First-principles data

- MgPt2In [Fm-3m]: PBEsol volume per atom 16.4 Å^3/atom
- Rb2ScInO4 [R-3m]: r2SCAN magnetization M 0.00 Bohr magnetons per atom
- Ru₂BeO [#156]: r2SCAN formation enthalpy -1.35 eV atom⁻¹
- MgGa(CN₂)N [#156]: r2SCAN calculated energy gap 2.84 eV
- Rb₂Bi₂O₅ [#55]: r2SCAN width of the spectral range with hyperbolic behavior 0.40 eV, chroma in the L*a*b* color space 6, lightness index L* 42, redness (a*) 5, b* 2, minimum plasma energy over polarizations 1.47 eV
- CaSeBr [P21/c]: HSE06 calculated minimum direct band gap 2.07 eV
- NiPdSb2 [P-3m1]: r2SCAN ρ 9.00 g/cc, formation energy with respect to competing phases 0 meV atom⁻¹, energy of cohesion 3.80 eV atom⁻¹, D(EF) 0.40 per eV per atom
- SrGaGe [#187]: r2SCAN calculated energy gap 0.00 eV
- TiOF₂ [#10]: r2SCAN, of the electrons alone, at long wavelengths real part of the refractive index 1.891, double refraction 0.547
- BeICl [Cmmm], temperature: 300, bands: hse06, carriers: holes, doping: 19: AMSET (r2SCAN's bands fitted to HSE06's, with spin-orbit coupling) Seebeck coefficient calculated with AMSET at room temperature and a hole concentration of 10¹⁹ cm⁻³ 376 uV/K, peak thermoelectric power factor (PF) for holes calculated with AMSET at room temperature 4.7 μW/(cm K²), maximum p-type power factor along the best axis at room temperature from AMSET 9.6 μW/(cm K²), p-type power factor anisotropy at room temperature (AMSET, best-axis peak over worst-axis value at the same doping) 33.1, peak p-type ZT at room temperature with an assumed lattice thermal conductivity 0.13
- CaThN2 [R-3m]: HSE06 magnetization M 0.00 Bohr magnetons per atom
- CaMg₂N₂ [#164]: HSE06 volume per atom 13.0 Å^3/atom